Calculated properties

diamond cubic elemental silicon [Fd-3m, #227], Sc interstitial (Sc_i), energetically preferred configuration in each charge state by HSE06 hybrid DFT (remark: a charge isn't stable at this strain) -> change in defect formation energy at -2% biaxial strain in the (001) plane, most favorable orientation, charge state +3, Fermi level at the VBM 565 meV, change in defect formation energy at +2% biaxial strain in the (001) plane, most favorable orientation, charge state +3, Fermi level at the VBM 234 meV
zinc-blende SiGe [F-43m], vacancy of Ge next to a vacancy of Si, an ordered alloy, in its lowest form at each charge by HSE06 hybrid DFT (remark: the spin is unsure; it may have changed its form; not checked against measurements) -> change in defect formation energy at -2% biaxial strain in the (001) plane, most favorable orientation, charge state -3, Fermi level at the VBM -1177 meV, formation enthalpy change of the defect in charge state -3 with uniaxial loading along [110] to -1% strain, preferred orientation, Fermi energy at the valence-band edge -501 meV
cubic diamond (carbon), complex of interstitial C and interstitial C (C_i–C_i), energetically preferred configuration in each charge state by HSE06 hybrid DFT (remark: a charge isn't stable at this strain) -> change in defect formation energy at -2% biaxial strain in the (001) plane, most favorable orientation, charge state +1, Fermi level at the VBM 1833 meV, change in defect formation energy at +2% biaxial strain in the (001) plane, most favorable orientation, charge state +1, Fermi level at the VBM -1730 meV